DFT results

Q: What does DFT-PBEsol give for La2Ni2I (space group P-6m2) (-2.25% biaxial strain in the (11-20) plane, other dimensions held)?
A: The mean nearest-neighbor separation is 2.766 angstrom, the shortest bond length from I to its first coordination sphere is 3.356 angstrom and the longest I bond length in the first coordination shell is 3.358 angstrom.